Simulation summary

1. BaMg2Ge2 (I4/mmm), neutral Mg vacancy, Mg-rich: r²SCAN ΔEf 1.35 eV
2. calcium metasilicate-walstromite, neutral Si-site vacancy, Si-rich chemical potentials, position 2i, (x, y, z) = (0.27, 0.77, 0.98): r²SCAN ΔEf 11.08 eV
3. SrAg2Sn2 (I4/mmm), neutral Sn vacancy, Sn-rich: r²SCAN ΔEf 1.28 eV
4. cubic perovskite potassium nickel trifluoride, neutral F-site vacancy, fluorine chemical potential at its upper limit: r2SCAN+U ΔEf 6.00 eV